Calculated properties

Calculations on FeCo4Al3 (111) (space group P4/mmm, #123) with RPBE yield a γ_surf of 2.16 J/m².
With r2SCAN, we obtain for olivine-type Ca2SiS4 (010) a γ_surf of 0.66 J/m².
With r2SCAN, we obtain for Cu5Ga9Se16 (001) (space group P-4m2, #115) a γ_surf of 0.38 J/m².
With r2SCAN, we obtain for the (010) surface of InAl7N8 (space group Cm) a γ_surf of 2.97 J/m².
With r2SCAN+rVV10, we obtain for Lu6Al2C (111) (space group P4/mmm, #123) a γ_surf of 1.58 J/m².
With r2SCAN+rVV10, we obtain for NaSbBr4 (011) (space group P2/c, #13) a γ_surf of 0.14 J/m².
Calculations on Zn7BeIn8Al8O32 (101) (space group Fmm2, #42) with r2SCAN yield a γ_surf of 1.15 J/m².
Calculations on V2Cr3Si3 (110) (space group Ibam, #72) with r2SCAN yield a γ_surf of 2.15 J/m².